Calculated properties

α-aluminum oxide in R-3c, rhombohedral, interstitial Ir atom (Ir_i), charge -2, spin 1/2, about C1 symmetry by DD-PBE0 on HSE06 geometries (remark: a lower, rearranged state exists) -> total spin-up minus spin-down population of the Al atoms 0.03 electrons, total spin-up minus spin-down population of the Ir atoms 0.68 electrons, total spin-up minus spin-down population of the O atoms 0.29 electrons
gas-phase dissociative electron attachment e⁻ + RhCp(CO)(thf) → RhCp(CO)⁻ + THF, thf: tetrahydrofuran by B2GP-PLYP-D3(BJ)//ωB97X-D3(BJ) (remark: not checked against measurements) -> thermodynamic threshold energy at 0 K -0.53 eV
Hf(CH3O)(CH3)* fragmentation step giving Hf(CH3)* + CH3O* on a HfN(100) slab with an Hf/N mixed termination by RPBE//rev-vdW-DF2 (remark: this method puts whole depositions too far uphill) -> ΔrE for separately adsorbed species 0.91 eV
monoclinic zirconium dioxide in P21/c, monoclinic, Nb-Sr pair (Nb_Zr–Sr_Zr), charge 0, spin 1/2, about C1 symmetry, nucleus: Zr with 7 O at 2.03 to 2.48 Å, 2.04 Å from the atom with the most spin by DD-PBE0 on HSE06 geometries (remark: this charge is never the stable one) -> ⁹¹Zr nuclear quadrupole coupling constant (NQCC) 30.4 MHz, atomic spin population (Voronoi partitioning) -0.016 electrons
β-PbF2(111), ligand transfer F* + HCl → Cl* + HF, which hands Cl to a top Pb atom (originally bonded to 7 F), 1.35 nm² cell by r2SCAN+rVV10 (remark: may include a rearrangement of the surface; other bonds change too) -> ΔZPE of reaction (separated reactants → separated products) 0.06 eV
pristine tungsten (110) substrate, I atom (in I3Ti; bonded to Ti, and to 3 W of the surface; one of 2 alike) of reacted TiI4 (split into I3Ti (on W) and I (on W)), coverage 0.88 per nm² by PBEsol ΔSCF on r2SCAN+rVV10 geometries (remark: its lab check passed, but had no case like this; other products may be lower) -> EB(I 3d5/2) (EF = 0, calibrated to one experimental line) 620.47 eV
the aqueous cleavage of the Si-N bond of SiF2-NH in the ring SiF2NH(SiH2NH)2 (a cluster model of silicon nitride) by HF with H3O⁺, 3 further explicit waters, etchant at 1 mol/L, its parts already together, associative path by ωB97M-V/C-PCM//B3LYP-D4 (remark: this method missed its lab check; ωB97M-V's Si-N barriers are far below those from measured etch rates) -> Gibbs energy of activation at 25 °C taken as the largest increase from the reactants or any preceding minimum 21.2 kJ mol⁻¹, log10(k_Eyring/s⁻¹) per bond at 25 °C with 1 mol/L pre-associated etchant 9.1
the reaction AlH(CH3)2* → AlH(CH3)* + CH3* on Al/Ni-terminated NiAl(110) precovered with 2.4 acac per nm², 1.64 nm² cell, acac: acetylacetonate by optB88-vdW//rev-vdW-DF2 (remark: the same calculation in rev-vdW-DF2 missed its lab check on clean surfaces' barriers) -> activation barrier for the back reaction starting from separately adsorbed products 0.71 eV, transition-state energy referenced to the vapor-phase reactant -1.21 eV
RhCp(CO)2 adsorbed on Rh(111) precovered with 7.6 CO per nm², 1.57 nm² cell by RPBE//rev-vdW-DF2 (remark: the same calculation in rev-vdW-DF2 missed its lab check on clean surfaces; it may split as it lands) -> coverage-induced change in adsorption energy from the clean surface (positive if weaker) 1.36 eV
the reactant complex of the gas-phase ligand exchange TiH3F + BH3 → TiH4 + BH2F, singlet by PW6B95-D3(BJ)//ωB97X-D3(BJ) (remark: not checked against measurements) -> enthalpy relative to the separated reactants at 298 K -241.1 kJ mol⁻¹
gas-phase dissociative electron attachment e⁻ + PMe2(OSiMe3) → PMe2 + OSiMe3⁻ by CCSD(T)//ωB97X-D3(BJ) (remark: not checked against measurements) -> thermodynamic threshold energy at 0 K 1.32 eV
diamond cubic silicon, Ge-Pt pair (Ge_Si–Pt_Si), net spin 0 μB at charge 0 and 1 μB at charge -1 by hybrid DFT (HSE06) (remark: the spin is unsure; the pair isn't bound at some charges) -> E(0/-) - E_VBM 0.93 eV, E_CBM - E(0/-) 0.21 eV
Zn3 cluster on Ti(0001), unreacted with the surface by RPBE (remark: the same calculation in r2SCAN+rVV10 missed its lab check; the slab's magnetism may be an artefact) -> energy of the heaped or upright form relative to the flat-lying form 0.99 eV
o-Hf0.5Zr0.5O2(100)/a-SiO2 heterostructure, Zr atom (bonded to 7 O at 2.10 to 2.27 Å; 2.8 Å from the defect's centre; 4.1 Å into the orthorhombic Hf0.5Zr0.5O2 from the interface) at interstitial H (charge +1; 3.9 Å into the orthorhombic Hf0.5Zr0.5O2 from the interface) in a stack by HSE06 ΔSCF (remark: atoms' shifts narrowly missed their lab check; one small model of the interface; the alloy is an ordered stand-in) -> Zr 3d core-level shift (CLS) referenced to the same atom in the defect-free cell 0.20 eV
(0001)-oriented β-Si3N4 with surface concentrations of 6.0 × 10¹⁴ NH2/cm² and 6.0 × 10¹⁴ NH/cm², Cl atom (in Cl5H5HfN3Si2; bonded to Si; Cl-Si 2.04 Å; one of 4 alike) of the adsorbed product of the step Hf-N-H* + Si2Cl6 → Hf-N-Si(SiCl3)Cl2* + HCl (earlier: HfCl4 binds at N-H and loses Cl as HCl, then NH3 replaces the grafted group's Cl with NH2, releasing HCl (three times); SiCl3 = trichlorosilyl), coverage 0.67 per nm² by HSE06 ΔSCF on r2SCAN+rVV10 geometries (remark: its lab check passed, but had no case like this; the product may have lower forms) -> EB(Cl 2p3/2) (adsorbate-free surface E_vac = 0, calibrated to one experimental line) 203.35 eV
non-crystalline In–Ga–Zn oxide with [In]:[Ga]:[Zn] = 3:2:1, In atom (with a share of the trapped electrons; neighbours O at 2.21, 2.29, 2.35, 2.39 and 2.44 Å; nearest metal In at 3.02 Å; 3.25 Å from the defect) at an O vacancy holding one H (charge -1; as H on metal; the missing O was bonded to 2 In, 1 Ga and 1 Zn; nearest metals Zn at 1.8 Å, Ga at 2.0 Å, In at 2.2 Å, In at 2.6 Å and In at 3.3 Å) by DFT (r2SCAN) (remark: a learned potential made the glass; it may ionize in a larger cell; metals trap two of the electrons, and in HSE06 such forms are almost never as stable as charge +1; includes a lasting rearrangement of the glass) -> excess s-electron population in the atomic sphere over that of the same atom in the absence of the defect 0.15